Computed values

formula & space group & system & functional & remark & Zr-rich equilibrium activation enthalpy of diffusion via V_Zr, with its most stable site as the zero of energy [eV] & B-rich equilibrium activation enthalpy of diffusion via V_Zr, with its most stable site as the zero of energy [eV] \\
\hline
zirconium diboride & P6/mmm, No. 191 & Pt dissolved, rich limits set by the pure elements or spontaneous vacancies, ignoring other compounds & PBEsol on r2SCAN geometries & the same calculation in r2SCAN missed its lab check; may not be converged with the cell's size; this route is in doubt & 13.34 & 6.66 \\